Computed values

Ti3VC2P2 (space group P-6m2), P-6m2 order with 15% unlike pairs / PBEsol / DOS within ~0.4 eV of EF: 0.447 states/eV per atom / configurational energy (P3m1 ordering taken as zero): 4.718 meV per atom